| Compound | Space group | Theory | Remark | Result |
|---|---|---|---|---|
| monoclinic cadmium mercury zinc sulfide (CdHgZn2S4) | Cm | AM05 | - | reciprocal of the direction-averaged inverse hole effective mass 0.316 m0 |
| orthorhombic MgCaSrAsSb | Cmc21 | DFT (LDA) | - | reciprocal of the direction-averaged inverse hole effective mass 0.340 m0 |
| monoclinic CoPS4 | C2/m | r²SCAN+rVV10 | - | reciprocal of the direction-averaged inverse hole effective mass 0.719 m0 |
| monoclinic InTl2H3F6 | C2/m | DFT (LDA) | - | reciprocal of the direction-averaged inverse hole effective mass 2.295 m0 |
| Mg4ZnS4Se | R3m | TASK | - | reciprocal of the direction-averaged inverse hole effective mass 0.520 m0 |
| tetragonal beryllium cadmium mercury selenide (Be2CdHgSe4) | I-4 | HLE17 | - | reciprocal of the direction-averaged inverse hole effective mass 0.532 m0 |
| Cd2GeSiP4 | I-4 | r²SCAN+SOC | - | reciprocal of the direction-averaged inverse hole effective mass 0.267 m0 |
| orthorhombic Na2H4O2BrI | Pmm2 | DFT (r2SCAN) | doubtful | reciprocal of the direction-averaged inverse hole effective mass 1.062 m0 |
| post-aragonite SrCO3 | Pmmn | optB88-vdW | - | reciprocal of the direction-averaged inverse hole effective mass 1.732 m0 |
| tetragonal ordered Ga0.2Al0.8As | I-4 | DFT (r2SCAN) | - | reciprocal of the direction-averaged inverse hole effective mass 0.241 m0 |
| trigonal PtHfS3Te | P3m1 | DFT (r2SCAN) | - | reciprocal of the direction-averaged inverse hole effective mass 1.530 m0 |
| RbSnSb | R3m | mBEEF | - | reciprocal of the direction-averaged inverse hole effective mass 0.335 m0 |
| Lu2TaNbO8 | P2 | DFT-PBEsol | - | reciprocal of the direction-averaged inverse hole effective mass 1.726 m0; GH 70.32 GPa; Young's modulus E in the Hill approximation 183.9 GPa; Γ-point frequency of the computational cell's topmost phonon branch 800.6 cm⁻¹; ΔH_mix relative to LuTaO4 (P2/c) and LuNbO4 (P2/c) 0.263 meV/atom; Poisson's ratio (Voigt–Reuss–Hill average) 0.308 |
| Na2HgBr4 | Cmmm | DFT-PBEsol | doubtful | reciprocal of the direction-averaged inverse hole effective mass 1.470 m0 |
| rhombohedral thallium vanadium fluoride (TlVF6) | R-3m | hybrid DFT (HSE06) | doubtful | reciprocal of the direction-averaged inverse hole effective mass 1.497 m0 |
| K2ZnGeCl6 | R3 | r²SCAN+SOC | - | reciprocal of the direction-averaged inverse hole effective mass 4.461 m0 |
| orthorhombic rubidium lithium fluoride (RbLi2F3) | Immm | DFT-PBEsol | doubtful | reciprocal of the direction-averaged inverse hole effective mass 2.205 m0 |
| trigonal ZrAs2O6F2 | P-3m1 | rVV10 | doubtful | reciprocal of the direction-averaged inverse hole effective mass 2.308 m0 |
| tetragonal Ba2SeH2 | I4/mmm | TASK | doubtful | reciprocal of the direction-averaged inverse hole effective mass 5.062 m0 |
| rhombohedral erbium aluminum oxide (ErAlO3) | R-3c | DFT (r2SCAN) | - | reciprocal of the direction-averaged inverse hole effective mass 0.947 m0; largest on-site spin moment 2.954 μ_B |
| triclinic Al4Se3SCl4 | P1 | rMS-RPBEl | - | reciprocal of the direction-averaged inverse hole effective mass 1.632 m0 |
| rhombohedral Bi3AsTe6 | R3m | r²SCAN-L | - | reciprocal of the direction-averaged inverse hole effective mass 0.168 m0 |
| MgPbSe2 | Pmn21 | LAK | - | reciprocal of the direction-averaged inverse hole effective mass 0.585 m0 |
| rhombohedral sodium lanthanum oxide (NaLaO2) | R3m | TASK | - | reciprocal of the direction-averaged inverse hole effective mass 1.652 m0 |
| tetragonal AlAg2BSe4 | I-4 | DFT-PBEsol | doubtful | reciprocal of the direction-averaged inverse hole effective mass 0.704 m0 |
| monoclinic AlInLi2SeS3 | Cm | r²SCAN+D3(BJ)-ATM | doubtful | reciprocal of the direction-averaged inverse hole effective mass 1.346 m0 |
| CsRb3Te2 | P-4m2 | DFT (LDA) | - | reciprocal of the direction-averaged inverse hole effective mass 1.676 m0 |
| rhombohedral Al6BAs7 | R3m | DFT-PBEsol | - | reciprocal of the direction-averaged inverse hole effective mass 0.181 m0; GH 41.03 GPa; Young's modulus E in the Hill approximation 104.3 GPa; C11 131.9 GPa; C12 47.77 GPa |
| trigonal AlGeTe3 | P-31m | SCAN | - | reciprocal of the direction-averaged inverse hole effective mass 0.317 m0 |
| monoclinic beryllium cadmium selenide (BeCd2Se3) | Cc | r²SCAN+D4 | - | reciprocal of the direction-averaged inverse hole effective mass 0.416 m0 |
| SbInSe3 | R3c | vdW-DF | - | reciprocal of the direction-averaged inverse hole effective mass 0.819 m0; C11 44.10 GPa; C12 30.70 GPa; C13 14.82 GPa; C33 35.12 GPa |
| HgN2 | C2/m | DFT (r2SCAN) | - | reciprocal of the direction-averaged inverse hole effective mass 0.463 m0 |